First-principles data

Task: estimate the HSE06 result for CsCr2TiO8 [C2/m].
Answer: largest sphere-integrated Cr moment magnitude 0.69 μB and largest sphere-integrated Ti moment magnitude 0.12 μB